First-principles data

- SrCaBiSbO6 in P222: r²SCAN shifted to the HSE06 gap + SOC refractive index n along [100] at λ = 589 nm 2.22, refractive index along the b axis at 589 nm 2.21, index of refraction for c-polarized light (589 nm) 2.21
- RaSi6ON8 in Imm2: DFT-r2SCAN b-axis hole effective mass 1.3 m₀, hole effective mass along [100] 3.4 m₀, hole eff. mass (c direction) 6.8 m₀
- KMgCrBr6 in P-31c: r²SCAN+U+rVV10 conduction-band effective mass parallel to the ab plane 12 m₀
- Ba4Rh3ZrO12 in R-3m: DFT-r2SCAN elastic stiffness C11 214 GPa, elastic stiffness C12 84.3 GPa, elastic stiffness C13 83.1 GPa, elastic stiffness C33 237 GPa, elastic stiffness C44 31.2 GPa, elastic stiffness C14 2.3 GPa
- Zr2Ag in C2/m: DFT-r2SCAN free-carrier plasma frequency 3.07 eV, r.m.s. Fermi speed 3.14 ×10⁵ m/s, ρλ 17.5 ×10⁻¹⁶ Ω m², ω_p,min 2.61 eV, maximum Drude plasma frequency 3.33 eV, ρλ along the most favorable axis 15.1 ×10⁻¹⁶ Ω m²
- FrRbAs3 in Fmmm: DFT-HSE06 theoretical band gap 0.85 eV
- LiBiI4 in P2/m: r²SCAN+rVV10 electric field gradient V_zz at Li 0.06 ×10²¹ V/m², η_Q(Li) 0.13, magnitude of C_Q(Li) 0.058 MHz, maximum lithium nuclear quadrupole resonance (NQR) frequency 0.029 MHz, electric field gradient V_zz at Bi -21.7 ×10²¹ V/m², η_Q(Bi) 0.11
- CsLa2Ag3S5 in Cmcm: r²SCAN+rVV10 volume per atom 25.2 A^3/atom
- ZnNi3(P2O7)2 in P21/c: r²SCAN+U shifted to the HSE06 gap refractive index in the long-wavelength limit 1.75, high-frequency dielectric constant 3.05, real refractive index (589 nm) 1.76, zero-frequency electronic birefringence Δn(0) 0.003, birefringence value (Δn) at λ = 589 nm 0.004, Abbe number 60
- Sr2Co4GaSi3 in P4mm: DFT-r2SCAN minimum cobalt–silicon bond distance d_min 2.21 Å, minimum cobalt–gallium bond distance d_min 2.33 Å, minimum strontium–gallium bond distance d_min 3.19 Å, minimum strontium–silicon bond distance d_min 3.21 Å
- Ba6CuIn2N in C2/m: DFT-r2SCAN heat of formation -0.37 eV atom⁻¹
- Ca2Pt3InAl4 in P-4m2: DFT-r2SCAN electric field gradient V_zz at Ca 1.67 ×10²¹ V/m², η_Q(Ca) 0.18, magnitude of C_Q(Ca) 1.64 MHz, maximum calcium nuclear quadrupole resonance (NQR) frequency 0.351 MHz, electric field gradient V_zz at In -5.77 ×10²¹ V/m², η_Q(In) 0.00
- RbHgSe in Pmm2: r²SCAN+rVV10 theoretical lowest direct bandgap including spin-orbit interaction 1.91 eV
- PdPtF6 in R-3: DFT-HSE06 theoretical band gap 3.16 eV
- BaMg9Al3 in C2/m: DFT-r2SCAN (remark: metallic, and in good metals electrons carry most of the heat) bulk modulus divided by modulus of rigidity 1.39, longitudinal acoustic velocity 5.88 km/s, transverse sound velocity 3.57 km/s, mean sound velocity v_m 3.94 km/s, Debye temperature θ_D 412 K, κ_L,min 0.89 W/mK
- Tl3Cu4USe6 in P21/c: DFT-r2SCAN net spin moment 0.00 μ_B/atom